Calculated properties

r2SCAN shifted to the HSE06 gap predicts that Ba3ZnSi2 (space group P2_1/c) has a long-wavelength limit of the optical refractive index n∞ of 3.48, a high-frequency dielectric constant of 12.1, a n(589 nm) of 3.54, a long-wavelength birefringence of 0.453, a birefringence at 589 nm of 0.060 and an E_onset (direct absorption, α = 1/μm) of 0.95 eV.
r²SCAN predicts that Sc4Rh5In (space group P4/mmm) has a mean atoms-in-molecules (AIM) basin volume for Sc of 10.0 Å^3, a mean atoms-in-molecules (AIM) basin volume for Rh of 21.9 Å^3 and a mean atoms-in-molecules (AIM) basin volume for In of 15.6 Å^3.
r2SCAN+rVV10 gives Na4LiPa3Se8 (space group R-3m) a 6d-projected electron count per Pa site in the occupied bands of 2.4, a 5f-projected electron count per Pa site in the occupied bands of 1.8, a normalized first moment of the occupied Pa 5f projected density of states about EF of -1.12 eV, a 4p-projected electron count per Se site in the occupied bands of 4.7 and a normalized first moment of the occupied Se 4p projected density of states about EF of -3.48 eV.
r2SCAN+U predicts that SrMn6O12 (space group C2/m) has a calculated band gap of 0.45 eV.
r²SCAN predicts that Ca2MgZn4Si3 (space group P-4m2) has an electric field gradient Vzz at Ca of -1.33 ×10²¹ V/m², a Ca quadrupolar asymmetry parameter ηQ of 0.96, a magnitude of e²qQ/h at the Ca site of 1.31 MHz, a highest-frequency Ca NQR line of 0.253 MHz, an electric field gradient Vzz at Mg of -1.52 ×10²¹ V/m² and a Mg quadrupolar asymmetry parameter ηQ of 0.00.
r²SCAN gives Sc2Ir3In (space group P-3m1) a color coordinate L* of 77, a CIELAB red-green coordinate a* of 2, a colour coordinate b* of 14 and a CIE 1976 a,b chroma of 14.
r2SCAN+rVV10 gives the 121Sb Mössbauer resonance in Cs4AgAuSb2 (space group C2/m) a Sb Mössbauer isomer shift with respect to InSb of 0.96 mm/s, a Mössbauer quadrupole coupling of antimony of 5.59 mm/s, an electric field gradient Vzz at Sb of -12.7 ×10²¹ V/m² and a Sb quadrupolar asymmetry parameter ηQ of 0.60.
r²SCAN gives TaMoAu (space group P2_1/m) a DOS at EF of 0.65 per eV per atom.
r²SCAN predicts that VMnCoRu (space group F-43m) has a total magnetic moment per atom of 1.24 μB/atom.
r²SCAN predicts that La3Ir2Ge4 (space group C2/m) has a color coordinate L* of 74, a CIELAB red-green coordinate a* of 3, a colour coordinate b* of 3 and a CIE 1976 a,b chroma of 4.
r²SCAN predicts that TaRu6In5 (space group Cmmm) has a 5p-projected electron count per In site in the occupied bands of 2.0 and a normalized first moment of the occupied In 5p projected density of states about EF of -3.53 eV.
r2SCAN+rVV10 predicts that KBiSe2 (space group R-3m) has a density of states effective mass for electrons of 0.31 mₑ, an effective density of states in the conduction band at 300 K of 4.3e+18 cm⁻³, an energy separation to the next conduction band of 1.25 eV, a mh of 1.5 mₑ, a valence band DOS mass of 11 mₑ and a valence-band effective DOS at 300 K of 8.6e+20 cm⁻³.